First-principles data

With r²SCAN+rVV10, we obtain for tetragonal TlRb4SbCl12 (space group P4/mmm) a Vzz(Rb) of -1.06 ×10²¹ V/m², an asymmetry parameter of the electric field gradient at Rb of 0.16, a modulus of the rubidium nuclear quadrupole coupling e²Qq/h of 3.42 MHz, a highest NQR transition frequency for Rb of 1.72 MHz, a Vzz(Tl) of 3.45 ×10²¹ V/m² and an asymmetry parameter of the electric field gradient at Tl of 0.00. Calculations on monoclinic TiAs2 (space group C2/m) with DFT (r2SCAN) yield a Vzz(Ti) of -2.21 ×10²¹ V/m², an asymmetry parameter of the electric field gradient at Ti of 0.47, a modulus of the titanium nuclear quadrupole coupling e²Qq/h of 13.2 MHz and a highest NQR transition frequency for Ti of 2.76 MHz. Calculations on hexagonal Sc3Y (space group P63/mmc) with DFT (r2SCAN) yield a Vzz(Y) of 0.54 ×10²¹ V/m², an asymmetry parameter of the electric field gradient at Y of 0.00, a Vzz(Sc) of -0.10 ×10²¹ V/m², an asymmetry parameter of the electric field gradient at Sc of 0.91, a modulus of the scandium nuclear quadrupole coupling e²Qq/h of 0.534 MHz and a highest NQR transition frequency for Sc of 0.104 MHz. With DFT (r2SCAN), we obtain for tetragonal Sn3Mg5Cs2 (space group I4/mmm) a Vzz(Cs) of 0.58 ×10²¹ V/m², an asymmetry parameter of the electric field gradient at Cs of 0.00, a modulus of the cesium nuclear quadrupole coupling e²Qq/h of 0.048 MHz and a highest NQR transition frequency for Cs of 0.010 MHz. With DFT (r2SCAN), we obtain for orthorhombic Pt3La2 (space group Fdd2) a Vzz(La) of 6.13 ×10²¹ V/m², an asymmetry parameter of the electric field gradient at La of 0.32, a modulus of the lanthanum nuclear quadrupole coupling e²Qq/h of 30.5 MHz and a highest NQR transition frequency for La of 6.47 MHz. With r²SCAN+rVV10, we obtain for monoclinic TiTl4Se4 (space group P21/c) a Vzz(Ti) of 0.77 ×10²¹ V/m², an asymmetry parameter of the electric field gradient at Ti of 0.51, a modulus of the titanium nuclear quadrupole coupling e²Qq/h of 4.61 MHz and a highest NQR transition frequency for Ti of 0.962 MHz. Calculations on orthorhombic Ga3ZnZr4 (space group Pmm2) with DFT (r2SCAN) yield a Vzz(Zn) of 2.39 ×10²¹ V/m², an asymmetry parameter of the electric field gradient at Zn of 0.36, a modulus of the zinc nuclear quadrupole coupling e²Qq/h of 7.05 MHz and a highest NQR transition frequency for Zn of 2.06 MHz. With DFT (r2SCAN), we obtain for Mg3Nb6O11 (space group P-3m1) a Vzz(Nb) of -13.1 ×10²¹ V/m², an asymmetry parameter of the electric field gradient at Nb of 0.18, a modulus of the niobium nuclear quadrupole coupling e²Qq/h of 101 MHz and a highest NQR transition frequency for Nb of 16.9 MHz. Calculations on trigonal Pd2RhSb6 (space group P-31m) with DFT (r2SCAN) yield a Vzz(Sb) of 12.2 ×10²¹ V/m², an asymmetry parameter of the electric field gradient at Sb of 0.45, a modulus of the antimony nuclear quadrupole coupling e²Qq/h of 160 MHz and a highest NQR transition frequency for Sb of 46.3 MHz. Calculations on tetragonal SnRb2BrCl5 (space group I4mm) with r²SCAN+rVV10 yield a Vzz(Br) of 34.9 ×10²¹ V/m², an asymmetry parameter of the electric field gradient at Br of 0.00, a modulus of the bromine nuclear quadrupole coupling e²Qq/h of 260 MHz and a highest NQR transition frequency for Br of 130 MHz. With r²SCAN+rVV10, we obtain for CsK2Hg2Br7 (space group I4/mmm) a Vzz(Cs) of 1.54 ×10²¹ V/m², an asymmetry parameter of the electric field gradient at Cs of 0.00, a modulus of the cesium nuclear quadrupole coupling e²Qq/h of 0.128 MHz, a highest NQR transition frequency for Cs of 0.027 MHz, a Vzz(K) of -0.68 ×10²¹ V/m² and an asymmetry parameter of the electric field gradient at K of 0.00. Calculations on Cs3GaTe4 (space group Imm2) with r²SCAN+rVV10 yield a Vzz(Ga) of 7.36 ×10²¹ V/m², an asymmetry parameter of the electric field gradient at Ga of 0.88, a modulus of the gallium nuclear quadrupole coupling e²Qq/h of 30.4 MHz and a highest NQR transition frequency for Ga of 17.1 MHz. Calculations on Ti2Ta4Ge3C3 (space group C2/c) with DFT (r2SCAN) yield a Vzz(Ti) of -0.32 ×10²¹ V/m², an asymmetry parameter of the electric field gradient at Ti of 0.58, a modulus of the titanium nuclear quadrupole coupling e²Qq/h of 1.91 MHz and a highest NQR transition frequency for Ti of 0.394 MHz. Calculations on Tl3BiI4Br2 (space group C2) with r²SCAN+rVV10 yield a Vzz(Bi) of -7.76 ×10²¹ V/m², an asymmetry parameter of the electric field gradient at Bi of 0.15, a modulus of the bismuth nuclear quadrupole coupling e²Qq/h of 79.2 MHz, a highest NQR transition frequency for Bi of 13.2 MHz, a Vzz(Br) of 16.4 ×10²¹ V/m² and an asymmetry parameter of the electric field gradient at Br of 0.51. Calculations on hexagonal Ni13Pr3B2 (space group P6/mmm) with DFT (r2SCAN) yield a Vzz(B) of -0.50 ×10²¹ V/m², an asymmetry parameter of the electric field gradient at B of 0.00, a modulus of the boron nuclear quadrupole coupling e²Qq/h of 0.486 MHz and a highest NQR transition frequency for B of 0.243 MHz. Calculations on cubic InScBa2O6 (space group Fm-3m) with DFT (r2SCAN) yield a Vzz(Ba) of 0.00 ×10²¹ V/m², a Vzz(Sc) of 0.00 ×10²¹ V/m², a Vzz(In) of 0.00 ×10²¹ V/m², a Vzz(O) of 2.23 ×10²¹ V/m², an asymmetry parameter of the electric field gradient at O of 0.00 and a modulus of the oxygen nuclear quadrupole coupling e²Qq/h of 1.38 MHz.